DFT results

Compound, Case, Functional, Remark, Result
Hf-O bond breaking by H2O in the water-solvated Hf(OH)2F-OHf(OH)3 cluster model of HfO2, "3 further explicit waters, in pure water, hydrolysis", LC-ωPBE-D3(BJ)/SMD//B3LYP-D4, "this method missed its lab check; includes the metal's uptake of water; the metal may hold too few waters; forms with a further bridge, which can be much lower, were left out", "Gibbs energy of the reactant complex relative to the separated reactants (25 °C) -120.6 kJ/mol; Gibbs energy of the transition state relative to the separated reactants (Hf-O breaks, 25 °C) -62.4 kJ/mol; Gibbs energy of the product complex relative to the separated reactants (25 °C) -79.1 kJ/mol"
aqueous reaction in which the HO2⁻ anion oxidizes the indium–phosphorus bond of the InP model cluster In(OH)2(H2O)-PH2, "3 further explicit waters, etchant at 1 mol/L, multistep oxidation", r2SCAN-D4/SMD//B3LYP-D4, this method missed its lab check; includes the metal's uptake of water; the metal may hold too few waters, "Gibbs energy of the reactant complex relative to the separated reactants (25 °C) -43.3 kJ/mol; Gibbs energy of the first transition state relative to the separated reactants (P-O forms, O-O breaks and 2 H transfers, 25 °C) 21.1 kJ/mol; Gibbs energy of the first intermediate relative to the separated reactants (with the bond whole and no new group other than water on the metal after the oxidant has split, 25 °C) -356.9 kJ/mol; Gibbs energy of the second transition state relative to the separated reactants (In-O forms, 25 °C) -343.4 kJ/mol; Gibbs energy of the second intermediate relative to the separated reactants (with the bond whole and a new group other than water on the metal after the oxidant has split, 25 °C) -346.4 kJ/mol; Gibbs energy of the third transition state relative to the separated reactants (2 H transfers, 25 °C) -327.3 kJ/mol"
the aqueous cleavage of the Si-F bond of Si(OSiH3)3-F (a cluster model of fluorinated SiO2) by water (helped by NH3), "3 further explicit waters, etchant at 1 mol/L, associative path", ωB97M-V/C-PCM//B3LYP-D4, this method missed its lab check, "Gibbs energy of the reactant complex relative to the separated reactants (25 °C) 35.5 kJ/mol; Gibbs energy of the first transition state relative to the separated reactants (Si-O forms, 25 °C) 51.7 kJ/mol; Gibbs energy of the first intermediate relative to the separated reactants (adduct, 25 °C) 42.2 kJ/mol; Gibbs energy of the second intermediate relative to the separated reactants (adduct, 25 °C) 17.0 kJ/mol; Gibbs energy of the third transition state relative to the separated reactants (Si-F breaks, 25 °C) 31.8 kJ/mol; Gibbs energy of the product complex relative to the separated reactants (25 °C) 14.0 kJ/mol"
Si-O bond breaking in silicon oxynitride (modeled by the cluster Si(NH2)3-OSiH3) by H2O with assistance from H3PO4 in aqueous solution, "3 further explicit waters, etchant at 1 mol/L, associative path", ωB97M-V/SMD//B3LYP-D4, this method missed its lab check, "Gibbs energy of the reactant complex relative to the separated reactants (25 °C) -8.9 kJ/mol; Gibbs energy of the first transition state relative to the separated reactants (Si-O forms, 25 °C) 15.4 kJ/mol; Gibbs energy of the first intermediate relative to the separated reactants (adduct, 25 °C) -3.1 kJ/mol; Gibbs energy of the second transition state relative to the separated reactants (H transfer, 25 °C) 7.1 kJ/mol; Gibbs energy of the second intermediate relative to the separated reactants (adduct, 25 °C) 6.1 kJ/mol; Gibbs energy of the third intermediate relative to the separated reactants (adduct, 25 °C) -59.5 kJ/mol"
wet-etch step in which H2SO4 in water breaks the In-As bond of the InAs cluster model In(OH)2(H2O)-AsH2, "3 further explicit waters, etchant at 1 mol/L, its parts already together, a path on which the metal first binds the new group", LC-ωPBE-D3(BJ)/SMD//B3LYP-D4, this method missed its lab check; includes the metal's uptake of water; the metal may hold too few waters, "Gibbs energy of the reactant complex relative to the separated reactants (25 °C) -84.3 kJ/mol; Gibbs energy of the first intermediate relative to the separated reactants (with the bond whole and a new group other than water on the metal, 25 °C) -94.7 kJ/mol; Gibbs energy of the second transition state relative to the separated reactants (2 H transfers, 25 °C) -18.8 kJ/mol; Gibbs energy of the second intermediate relative to the separated reactants (with the bond whole and a new group other than water on the metal, 25 °C) -69.4 kJ/mol; Gibbs energy of the third transition state relative to the separated reactants (In-O forms, 25 °C) -60.6 kJ/mol; Gibbs energy of the third intermediate relative to the separated reactants (with the bond whole and a new group other than water on the metal, 25 °C) -65.8 kJ/mol"
the aqueous cleavage of the In-O bond of In(OH)F(H2O)-OIn(OH)2(H2O) (a cluster model of In2O3) by OH⁻, "3 further explicit waters, etchant at 1 mol/L, hydrolysis", LC-ωPBE-D3(BJ)/SMD//B3LYP-D4, "this method missed its lab check; includes the metal's uptake of water; the metal may hold too few waters; forms with a further bridge, which can be much lower, were left out", "Gibbs energy of the reactant complex relative to the separated reactants (25 °C) -71.7 kJ/mol; Gibbs energy of the transition state relative to the separated reactants (In-O breaks, 25 °C) -38.7 kJ/mol; Gibbs energy of the product complex relative to the separated reactants (25 °C) -54.2 kJ/mol"
"Si(OH)3–OSiH3 + H3O⁺(aq) (Si–O acid hydrolysis, SiO2 cluster model)", "no further explicit waters, etchant at 1 mol/L, associative path", r2SCAN-D4/SMD//B3LYP-D4, "this method missed its lab check; with so few waters the separated reactants lie too high, so the etchant seems too reactive", "Gibbs energy of the reactant complex relative to the separated reactants (25 °C) -2.0 kJ/mol; Gibbs energy of the first transition state relative to the separated reactants (Si-O forms, 25 °C) 79.7 kJ/mol; Gibbs energy of the intermediate relative to the separated reactants (adduct, 25 °C) 53.1 kJ/mol; Gibbs energy of the second transition state relative to the separated reactants (Si-O breaks, 25 °C) 62.6 kJ/mol; Gibbs energy of the product complex relative to the separated reactants (25 °C) 27.8 kJ/mol"
"GeH(GeH3)2-H oxidation at the Ge-H bond (Ge cluster model, oxidant: Cl2, solvent: water)", "3 further explicit waters, etchant at 1 mol/L", r2SCAN-D4/SMD//B3LYP-D4, this method missed its lab check, Gibbs energy of the reactant complex relative to the separated reactants (25 °C) 28.1 kJ/mol; Gibbs energy of the product complex relative to the separated reactants (25 °C) -270.4 kJ/mol